Within B3LYP-D4/C-PCM, the transition state in the aqueous cleavage of the Ge-H bond of GeH(GeH3)2-H (a cluster model of germanium) by water (4 further explicit waters, in pure water, direct path with no adduct; at this point: Ge-O forms, Ge-H breaks and 5 H transfers) is found to have a Ge-H distance (bond to the leaving group) of 1.792 Å, a magnitude of the imaginary frequency of 367 cm-1, a Ge-O distance (forming bond) of 2.103 Å and an angle between the forming bond and the bond to the leaving group of 177 degrees.

Within B3LYP-D4/C-PCM, the second transition state in the aqueous cleavage of the Ge-H bond of Ge(SiH3)(OH)2-H (a cluster model of SiGe) by OH⁻ (3 further explicit waters, etchant at 1 mol/L, associative path; at this point: Ge-H breaks) is found to have a Ge-H distance (bond to the leaving group) of 2.602 Å and a magnitude of the imaginary frequency of 133 cm-1.

Within B3LYP-D4/C-PCM, the second transition state in the aqueous oxidation of the Ge-H bond of Ge(GeH3)2F-H (a cluster model of germanium) by H2O2 (3 further explicit waters, etchant at 1 mol/L, multistep oxidation; at this point: H-O forms, Ge-H breaks and O-O breaks) is found to have a Ge-H distance (bond to the leaving group) of 1.618 Å and a magnitude of the imaginary frequency of 736 cm-1.

Within ωB97X-D3(BJ), gaseous GeH3(tBu) (name: (tert-butyl)germane) is found to have a Ge-H distance (center to ligand) of 1.541 Å, a Ge-C distance (center to ligand) of 1.966 Å, a C-Ge-H angle of 110 degrees and a H-Ge-H angle of 109 degrees.

the intermediate in the aqueous oxidation of the Ge-H bond of Ge(SiH3)F2-H (a cluster model of SiGe) by HO2⁻ (3 further explicit waters, etchant at 1 mol/L, multistep oxidation; at this point: adduct) was studied in B3LYP-D4/C-PCM, where its Ge-H distance (bond to the leaving group) equals 1.532 Å, its Ge-O distance (new bond) equals 1.867 Å and its angle between the new bond and the bond to the leaving group equals 109 degrees.

gaseous GeH2Br2⁻ (doublet, anion of: dibromogermane) was studied in ωB97X-D3(BJ), where its Ge-H distance (center to ligand) equals 1.552 Å, its Ge-Br distance (center to ligand) equals 2.558 Å, its Br-Ge-Br angle equals 158 degrees, its smallest Br-Ge-H angle equals 96 degrees, its largest Br-Ge-H angle equals 97 degrees and its H-Ge-H angle equals 107 degrees.

the intermediate in the aqueous cleavage of the Ge-H bond of Ge(OH)3-H by water (3 further explicit waters, in pure water, associative path; at this point: adduct) was studied in B3LYP-D4/C-PCM, where its Ge-H distance (bond to the leaving group) equals 1.537 Å.

Within B3LYP-D4/C-PCM, the intermediate in the aqueous cleavage of the Ge-H bond of Ge(SiH3)2(OH)-H (a cluster model of SiGe) by HF (3 further explicit waters, etchant at 1 mol/L, associative path; at this point: adduct) is found to have a Ge-H distance (bond to the leaving group) of 1.535 Å, a Ge-F distance (new bond) of 1.899 Å and an angle between the new bond and the bond to the leaving group of 96 degrees.

Within ωB97X-D3(BJ), gaseous GeH2Et⁺ (singlet, cation of: ethyldihydridogermanium) is found to have a Ge-H distance (center to ligand) of 1.524 Å, a Ge-C distance (center to ligand) of 1.906 Å, a C-Ge-H angle of 122 degrees and a H-Ge-H angle of 116 degrees.

Within ωB97X-D3(BJ), gaseous GeH2(vinyl) (name: dihydrido(vinyl)germanium) is found to have a Ge-H distance (center to ligand) of 1.539 Å, a Ge-C distance (center to ligand) of 1.925 Å, a smallest C-Ge-H angle of 110 degrees, a largest C-Ge-H angle of 112 degrees and a H-Ge-H angle of 112 degrees.

Within B3LYP-D4/C-PCM, the transition state in the aqueous oxidation of the Ge-H bond of GeH(GeH3)2-H (a cluster model of germanium) by HO2⁻ (4 further explicit waters, etchant at 1 mol/L, one-step oxidation; at this point: Ge-O forms, H-O forms, Ge-H breaks and O-O breaks) is found to have a Ge-H distance (bond to the leaving group) of 1.663 Å, a magnitude of the imaginary frequency of 746 cm-1, a Ge-O distance (forming bond) of 2.886 Å and an angle between the forming bond and the bond to the leaving group of 9 degrees.

the intermediate in the aqueous oxidation of the Ge-H bond of Ge(SiH3)2F-H (a cluster model of SiGe) by HO2⁻ (3 further explicit waters, etchant at 1 mol/L, multistep oxidation; at this point: adduct) was studied in B3LYP-D4/C-PCM, where its Ge-H distance (bond to the leaving group) equals 1.541 Å, its Ge-O distance (new bond) equals 2.015 Å and its angle between the new bond and the bond to the leaving group equals 86 degrees.

Within ωB97X-D3(BJ), gaseous GeH3(OSiMe3)⁺ (doublet, cation of: (trimethylsiloxy)germane) is found to have a Ge-H distance (center to ligand) of 1.527 Å, a Ge-O distance of 1.829 Å, a smallest H-Ge-H angle of 113 degrees, a largest H-Ge-H angle of 115 degrees, a smallest H-Ge-O angle of 104 degrees and a largest H-Ge-O angle of 105 degrees.

gaseous GeHI2⁺ (singlet, cation of: diiodogermyl radical) was studied in ωB97X-D3(BJ), where its Ge-H distance equals 1.522 Å, its Ge-I distance (center to ligand) equals 2.376 Å, its smallest H-Ge-I angle equals 119 degrees, its largest H-Ge-I angle equals 120 degrees and its I-Ge-I angle equals 121 degrees.

Within ωB97X-D3(BJ), gaseous GeH3(SH) (name: (sulfanyl)germane) is found to have a Ge-H distance (center to ligand) of 1.532 Å, a Ge-S distance of 2.216 Å, a smallest H-Ge-H angle of 110 degrees, a largest H-Ge-H angle of 111 degrees, a smallest H-Ge-S angle of 105 degrees and a largest H-Ge-S angle of 110 degrees.

Within B3LYP-D4/C-PCM, the second transition state in the aqueous oxidation of the Ge-H bond of Ge(OH)3-H by HO2⁻ (3 further explicit waters, etchant at 1 mol/L, multistep oxidation; at this point: H-O forms, Ge-H breaks and O-O breaks) is found to have a Ge-H distance (bond to the leaving group) of 1.653 Å and a magnitude of the imaginary frequency of 860 cm-1.

Within ωB97X-D3(BJ), the vapor-phase abstraction reaction of GeH4 with hydrogen atoms producing GeH3 and H2 is found to have a Ge-H distance (reacting bond in the first reactant) of 1.53 Å, a Ge-H Mayer bond order (reacting bond in the first reactant) of 0.96 and a Hirshfeld charge on the Ge in the first reactant of 0.24 e.

gaseous GeHEt2⁻ (singlet, anion of: diethylhydridogermanium) was studied in ωB97X-D3(BJ), where its Ge-H distance (center to ligand) equals 1.622 Å, its Ge-C distance (center to ligand) equals 2.047 Å, its C-Ge-C angle equals 98 degrees, its smallest C-Ge-H angle equals 95 degrees and its largest C-Ge-H angle equals 96 degrees.

gaseous GeH3 (name: germyl radical) was studied in ωB97X-D3(BJ), where its Ge-H distance (center to ligand) equals 1.537 Å and its H-Ge-H angle equals 111 degrees.

Within ωB97X-D3(BJ), the homogeneous gas reaction GeH4 + SiCl2 → GeH3SiHCl2 (bond insertion) is found to have a Ge-H distance (broken bond, in the product) of 3.27 Å, a Ge-H Mayer bond order (broken bond, in the product) of 0.00, a Ge-Si distance (new bond in the product) of 2.36 Å, a Ge-Si Mayer bond order (new bond in the product) of 0.96, a Si-H distance (new bond in the product) of 1.48 Å and a Si-H Mayer bond order (new bond in the product) of 0.94.

Within ωB97X-D3(BJ), the gas-phase proton-transfer reaction GeH4 + CH3OH → GeH3OCH3 + H2 is found to have a Ge-H distance (reacting bond in the first reactant) of 1.53 Å, a Ge-H Mayer bond order (reacting bond in the first reactant) of 0.96, a Hirshfeld charge on the Ge in the first reactant of 0.24 e, a H-O distance (reacting bond in the second reactant) of 0.96 Å and a H-O Mayer bond order (reacting bond in the second reactant) of 0.98.

the intermediate in the aqueous cleavage of the Ge-H bond of GeH(GeH3)2-H (a cluster model of germanium) by OH⁻ (4 further explicit waters, etchant at 1 mol/L, direct path with no adduct; at this point: with the bond broken and a new group on the center) was studied in B3LYP-D4/C-PCM, where its Ge-H distance (bond to the leaving group) equals 3.504 Å, its Ge-O distance (new bond) equals 1.833 Å and its angle between the new bond and the bond to the leaving group equals 42 degrees.

the intermediate in the aqueous oxidation of the Ge-H bond of Ge(SiH3)F2-H (a cluster model of SiGe) by peracetic acid (3 further explicit waters, etchant at 1 mol/L, multistep oxidation; at this point: adduct) was studied in B3LYP-D4/C-PCM, where its Ge-H distance (bond to the leaving group) equals 1.533 Å, its Ge-O distance (new bond) equals 2.102 Å and its angle between the new bond and the bond to the leaving group equals 83 degrees.

Within ωB97X-D3(BJ), gaseous GeH(NMe2) (name: (dimethylamido)hydridogermanium) is found to have a Ge-H distance (center to ligand) of 1.596 Å, a Ge-N distance of 1.814 Å and a H-Ge-N angle of 94 degrees.

gaseous GeH2Cl2 was studied in PBE0-D3(BJ), where its Ge-H distance (centre to ligand) equals 1.519 Å, its Ge-Cl distance (centre to ligand) equals 2.137 Å, its intrinsic atomic orbital charge on the central Ge equals 0.78 e and its Bader charge on the central Ge equals 1.70 e.

Within B3LYP-D4/C-PCM, the second transition state in the aqueous cleavage of the Ge-H bond of Ge(OH)3-H by OH⁻ (3 further explicit waters, etchant at 1 mol/L, associative path; at this point: Ge-H breaks) is found to have a Ge-H distance (bond to the leaving group) of 2.644 Å and a magnitude of the imaginary frequency of 288 cm-1.

Within ωB97X-D3(BJ), the metathesis reaction GeH4 + Zn(C2H5)2 → GeH3CH2CH3 + ZnH(C2H5) in the gas phase is found to have a Ge-H distance (reacting bond in the first reactant) of 1.53 Å, a Ge-H Mayer bond order (reacting bond in the first reactant) of 0.96, a Hirshfeld charge on the Ge in the first reactant of 0.24 e, a Zn-C distance (reacting bond in the second reactant) of 1.96 Å, a Zn-C Mayer bond order (reacting bond in the second reactant) of 0.97 and a Hirshfeld charge on the Zn in the second reactant of 0.48 e.

the first intermediate in the aqueous cleavage of the Ge-H bond of Ge(OH)3-H by OH⁻ (3 further explicit waters, etchant at 1 mol/L, associative path; at this point: adduct) was studied in B3LYP-D4/C-PCM, where its Ge-H distance (bond to the leaving group) equals 1.541 Å.

the intermediate in the aqueous cleavage of the Ge-H bond of GeH2(GeH3)-H (a cluster model of germanium) by OH⁻ (3 further explicit waters, etchant at 1 mol/L, direct path with no adduct; at this point: with the bond broken and a new group on the center) was studied in B3LYP-D4/C-PCM, where its Ge-H distance (bond to the leaving group) equals 3.563 Å, its Ge-O distance (new bond) equals 1.826 Å and its angle between the new bond and the bond to the leaving group equals 40 degrees.

the third transition state in the aqueous cleavage of the Ge-H bond of GeH(SiH3)(OH)-H (a cluster model of SiGe) by F⁻ (3 further explicit waters, etchant at 1 mol/L, associative path; at this point: H transfer) was studied in B3LYP-D4/C-PCM, where its Ge-H distance (bond to the leaving group) equals 3.418 Å and its magnitude of the imaginary frequency equals 1254 cm-1.

Within B3LYP-D4/C-PCM, the transition state in the aqueous oxidation of the Ge-H bond of GeH(GeH3)2-H (a cluster model of germanium) by peracetic acid with HF (3 further explicit waters, etchant at 1 mol/L, its parts already together, one-step oxidation; at this point: Ge-O forms, H-O forms, Ge-H breaks and O-O breaks) is found to have a Ge-H distance (bond to the leaving group) of 1.632 Å, a magnitude of the imaginary frequency of 781 cm-1, a Ge-O distance (forming bond) of 3.006 Å and an angle between the forming bond and the bond to the leaving group of 9 degrees.

the intermediate in the aqueous oxidation of the Ge-H bond of GeH(SiH3)F-H (a cluster model of SiGe) by peracetic acid (3 further explicit waters, etchant at 1 mol/L, multistep oxidation; at this point: adduct) was studied in B3LYP-D4/C-PCM, where its Ge-H distance (bond to the leaving group) equals 1.529 Å, its Ge-O distance (new bond) equals 2.377 Å and its angle between the new bond and the bond to the leaving group equals 82 degrees.